DFT results

Q: What does PBE give for V4Co2Ni2SiGe3 (space group Fmm2)?
A: The mean Ge–neighbor distance (4 nearest neighbors) is 2.407 Å.

Q: What does PBEsol give for SnGeSi4O12 (space group C2)?
A: The mean Ge–neighbor distance (4 nearest neighbors) is 1.747 Å and the mean Sn–neighbor distance (4 nearest neighbors) is 1.932 Å.

Task: estimate the PBEsol result for GeSi2N4 (space group No. 6).
Answer: mean Ge–neighbor distance (4 nearest neighbors) 1.812 Å

Q: What does PBE give for GeSi5 (space group No. 12)?
A: The mean Ge–neighbor distance (4 nearest neighbors) is 2.429 Å.

Task: estimate the PBEsol result for Si3Sn2Ge (space group Cm).
Answer: mean Ge–neighbor distance (4 nearest neighbors) 2.546 Å and mean Sn–neighbor distance (4 nearest neighbors) 2.595 Å

Task: estimate the r2SCAN result for ordered Sn0.2Ge0.4Si0.4 (space group No. 8).
Answer: mean Ge–neighbor distance (4 nearest neighbors) 2.478 Å

Q: What does r2SCAN give for Si3GeCSn (space group No. 8)?
A: The mean Ge–neighbor distance (4 nearest neighbors) is 2.339 Å and the mean C–neighbor distance (4 nearest neighbors) is 2.042 Å.

Q: What does PBE give for Si7GeC3Sn3 (space group No. 8)?
A: The mean Ge–neighbor distance (4 nearest neighbors) is 2.244 Å and the mean C–neighbor distance (4 nearest neighbors) is 2.033 Å.